{"formula": "Pd11 Zr9", "sg": "I4/m, no. 87", "xc": "r²SCAN", "mean Bader basin volume V_Bader of Zr [Å³]": 14.0, "mean Bader basin volume V_Bader of Pd [Å³]": 22.0}
{"formula": "K2NaNiF6", "sg": "I4/mmm", "xc": "r2SCAN+U", "mean Bader basin volume V_Bader of K [Å³]": 18.3, "mean Bader basin volume V_Bader of Na [Å³]": 7.3, "mean Bader basin volume V_Bader of Ni [Å³]": 6.9, "mean Bader basin volume V_Bader of F [Å³]": 14.1}